Calculated properties

DFT-PBE gives Nb3WO8 (space group P2/m, monoclinic) (at 20 GPa) an atomic volume of 10.8 Å3/atom.

SevenNet-0 (machine-learned potential) predicts that LiGaSn2O6 (space group R3, rhombohedral) has an atomic volume of 11.4 Å3/atom.

LAK predicts that Pd2AuIn (space group Fm-3m, cubic) (at 10 GPa) has an atomic volume of 16.8 Å3/atom.

DFT-PBE predicts that CuZnNI (space group R3m, rhombohedral) has an atomic volume of 18.0 Å3/atom.